r2SCAN+rVV10 run on As3 Ge2 Sn1 [C2/m], temperature: 300 finished: phonon thermal conductivity κph in the direction where it is highest, from the Boltzmann equation with r2SCAN at 300 K = 20.96 W m-1 K-1, direction-averaged phonon thermal conductivity of the isotopically pure crystal at 300 K from the Boltzmann transport equation with r2SCAN = 11.24 W m-1 K-1, proportion of heat-carrying phonon scattering due to four-phonon interactions in an r2SCAN BTE calculation at 300 K = 7.0 %, κ-weighted median phonon MFP (r2SCAN, BTE, 300 K) = 86.6 nm, BTE-calculated LTC along the a axis at 300 K using r2SCAN = 4.13 W m-1 K-1, lattice thermal conductivity along the b axis at 300 K (BTE, r2SCAN) = 20.96 W m-1 K-1
r²SCAN run on orthorhombic Sr2Si [Pnma], temperature: 300 finished: phonon thermal conductivity κph in the direction where it is highest, from the Boltzmann equation with r2SCAN at 300 K = 1.65 W m-1 K-1, direction-averaged phonon thermal conductivity of the isotopically pure crystal at 300 K from the Boltzmann transport equation with r2SCAN = 1.53 W m-1 K-1, proportion of heat-carrying phonon scattering due to four-phonon interactions in an r2SCAN BTE calculation at 300 K = 9.4 %, κ-weighted median phonon MFP (r2SCAN, BTE, 300 K) = 15.8 nm, BTE-calculated LTC along the a axis at 300 K using r2SCAN = 1.39 W m-1 K-1, lattice thermal conductivity along the b axis at 300 K (BTE, r2SCAN) = 1.65 W m-1 K-1
r2SCAN+rVV10 run on Ge2 Te3 [P-31m], temperature: 300 (remark: without scattering by electrons) finished: phonon thermal conductivity κph in the direction where it is highest, from the Boltzmann equation with r2SCAN at 300 K = 2.40 W m-1 K-1, BTE-calculated LTC along the a axis at 300 K using r2SCAN = 2.40 W m-1 K-1, lattice thermal conductivity along the b axis at 300 K (BTE, r2SCAN) = 2.40 W m-1 K-1, lattice thermal conductivity along [001] at 300 K obtained by solving the BTE with r2SCAN force constants = 0.95 W m-1 K-1
r2SCAN+rVV10 run on Ag1 Cu1 Te3 Zr1 [C2/m], temperature: 300 finished: phonon thermal conductivity κph in the direction where it is highest, from the Boltzmann equation with r2SCAN at 300 K = 1.69 W m-1 K-1, direction-averaged phonon thermal conductivity of the isotopically pure crystal at 300 K from the Boltzmann transport equation with r2SCAN = 1.30 W m-1 K-1, proportion of heat-carrying phonon scattering due to four-phonon interactions in an r2SCAN BTE calculation at 300 K = 16.0 %, κ-weighted median phonon MFP (r2SCAN, BTE, 300 K) = 45.1 nm, BTE-calculated LTC along the a axis at 300 K using r2SCAN = 1.31 W m-1 K-1, lattice thermal conductivity along the b axis at 300 K (BTE, r2SCAN) = 1.69 W m-1 K-1